Ni [Fm-3m], I trapped at a vacancy, ferromagnetic, I next to 12 Ni by RPBE (remark: rough, from a coarse k-mesh) → Ω_rel 10.7 Å3
adsorbate-free MgO(100), one impact of a neutral 25 eV Ar atom, at normal incidence onto a 0 K slab, trajectory passing 1.09 Å from O and 1.11 Å from Mg, both at the top, depths measured from the host's highest atom, positive downward, negative above by r2SCAN molecular dynamics (remark: the total energy wasn't well conserved; one trajectory, not a mean) → projectile's kinetic energy 38.1 fs into the simulation 1.92 eV, projectile's kinetic energy 79 fs into the simulation 0.04 eV, projectile's kinetic energy 129.9 fs into the simulation 4.53 eV, projectile's kinetic energy 154.5 fs into the simulation 6.81 eV, projectile's kinetic energy 165.7 fs into the simulation 6.97 eV, projectile's kinetic energy 188.1 fs into the simulation 6.95 eV
amorphous ternary oxide containing gallium and zinc in a mole ratio of 5 to 1, Ga atom (bonded to 4 O; to 5 O without the defect; 2.38 Å from the defect) at an O vacancy (charge +2; the missing O was bonded to 4 Ga; nearest metals Ga at 2.0 Å, Ga at 2.1 Å, Ga at 2.3 Å, Ga at 2.4 Å and Ga at 3.6 Å) by HSE06 on r2SCAN geometries (remark: such values missed their lab check; a learned potential made the glass) → ⁷¹Ga quadrupolar coupling constant C_Q 26.2 MHz
Ga2O3(010) (β phase) with a hydroxylated surface of 5.8 terminal and 5.8 bridging OH per square nanometre, etch step *Ga + *OH + HI(g) → *Ga-I + H2O(g) (HI turning OH into H2O), computational cell spanning 1.37 nm² in the surface plane by r2SCAN+rVV10 → position of the slab's highest filled level prior to reaction, with the vacuum level set to zero -6.92 eV, pre-reaction lowest unoccupied energy level of the slab with respect to vacuum -3.52 eV, highest occupied eigenvalue of the reacted slab, referenced to the vacuum level, with no gas-phase products present -6.34 eV, lowest unoccupied eigenvalue of the reacted slab, referenced to the vacuum level, with no gas-phase products present -4.05 eV
the aqueous cleavage of the Si-Ge bond of Si(OH)3-GeH3 (a cluster model of SiGe) by NH2O⁻, 3 further explicit waters, etchant at 1 mol/L, associative path by r2SCAN-D4/SMD//B3LYP-D4 (remark: this method missed its lab check) → ΔG(separated reactants → reactant complex) at 25 °C -35.1 kJ/mol, ΔG‡(TS1) vs. separated reactants (Si–O formation, 25 °C) 7.9 kJ/mol, ΔG(INT1, adduct) at 25 °C relative to separated reactants -4.3 kJ/mol, free energy of the second transition state (Si–Ge bond breaking) relative to the isolated reactants at 25 °C 0.6 kJ/mol, G_rel of intermediate 2 after bond scission and attachment of a new group to the center (25 °C, reference: separated reactants) -46.1 kJ/mol, ΔG‡ for H transfer via TS3 measured from the separated reactants at 25 °C -40.3 kJ/mol
gas-phase Si2H6 oxidative addition to Ir(Me-amd)(CO)2 (product Ir(Me-amd)(SiH3)2(CO)2), Me-amd: N,N'-dimethylacetamidinate by ωB97X-D3(BJ) → q(Ir) (Hirshfeld, reactant 1) 0.06 e, silicon-silicon internuclear separation in the reacting bond of the second reactant 2.33 Å, Mayer bond order of the reacting Si–Si bond in the second reactant 0.95, second reactant's Hirshfeld charge on the reaction-site silicon atom 0.2 e
HCOOH/GaN(10-10) adsorption system with a bare substrate, molecular adsorption, coverage 1.01 nm⁻² by HSE06-D3//r2SCAN+rVV10 (remark: not checked against measurements; at best metastable, as a reacted form is lower in r2SCAN+rVV10) → E_ads (negative for stable adsorption) -1.87 eV
a bilayer of WSSe (S-W-Se from the bottom) on WSSe (Se-W-S from the bottom) sliding from AbA BcB to AbA CaC stacking, at +4% biaxial strain, sites lettered from the bottom, anions in capitals by rev-vdW-DF2 (remark: the same calculation in r2SCAN+rVV10 missed its lab check; sensitive to the choice of valence shells) → shear domain-wall width w from the Frenkel-Kontorova (FK) model 3.51 nm
gas-phase reaction Hf(N(CH3)2)3Cp + SiH(NH2)3 → HfH(N(CH3)2)3 + Si(NH2)3(cyclo[CHCHCHCHCH]), second reactant: a molecular model of a hydride on nitride; surface modeled: silicon nitride by ωB97X-D3(BJ) (remark: another of the model's groups binds in the highest saddle, which may lie too low) → entropy change from separated reactants to the transition state on the singlet potential energy surface at 298 K and 1 bar -219.2 J/(mol K), zero-point energy correction to the activation enthalpy from separated reactants (singlet pathway) 8.0 kJ/mol
dissociation of adsorbed HCOOH into CHOH* and O* on Ru(0001) bearing 1.3 hexafluoroacetylacetonate per nm², 1.59 nm² cell, hfac: hexafluoroacetylacetonate by harmonic transition-state theory on RPBE//rev-vdW-DF2 (remark: an adsorbed state may be short-lived) → log10(k_1/s⁻¹), forward step, T = 200 °C 1.1, log10(k_1/s⁻¹), forward step, T = 300 °C 3.0, log10(k_1/s⁻¹), forward step, T = 400 °C 4.3
SiClCH3 on the Ni/Si-terminated NiSi(010) surface (b < a < c setting) by r2SCAN+rVV10//rev-vdW-DF2 (remark: the same calculation in rev-vdW-DF2 missed its lab check) → formation energy relative to CH4(g), SiH4(g), HCl(g) and H2(g) -2.04 eV
2H-aluminum nitride, substitutional Pd on the Al site (Pd_Al), spin state with total moment 1 μB for defect charge +2 and 2 μB for defect charge +1 by DFT-HSE06 (remark: such values missed their lab check) → spectral width of the emission at T = 0 K (e⁻ capture, initial q = +2) 0.51 eV
non-crystalline In–Ga–Zn oxide with [In]:[Ga]:[Zn] = 2:1:3, Ga atom (bonded to 4 O; 3.81 Å from the defect) at interstitial H (charge -1; as a hydroxyl; nearest metals Zn at 2.5 Å, Zn at 2.6 Å, In at 2.8 Å, Ga at 3.0 Å and In at 3.2 Å) by HSE06 on r2SCAN geometries (remark: such values missed their lab check; a learned potential made the glass; it may ionize in a larger cell; metals trap two of the electrons, and in HSE06 such forms are almost never as stable as charge +1; includes a lasting rearrangement of the glass) → ⁷¹Ga quadrupolar coupling constant C_Q 16.9 MHz
Cl diffusion along the Σ13 (431)[-111] symmetric tilt grain boundary in bcc Mo by RPBE (remark: the same calculation in r2SCAN missed its lab check) → energy change on segregation from the lowest-energy site in bulk Mo (negative if energetically favourable) -1.40 eV
Σ5 (310) symmetric tilt grain boundary about the [001] axis in L12 Al3Sc, with Mg substituting for Al, with 0.95 solute atoms per square nanometre by RPBE (remark: not checked against measurements) → segregation energy from the same sort of site in bulk Al3Sc (negative if bound) at the most stable site -0.29 eV
Sc-substituted polar orthorhombic Hf0.75Zr0.25O2 with Sc on 6.25% of cation sites and 1.56% of the O sites vacant to compensate it, zero pressure, one Hf23Zr7Sc2O63 SQS by HSE06 on r2SCAN+rVV10 geometries (remark: not checked against measurements) → theoretical energy band gap (counting any defect levels) 5.1 eV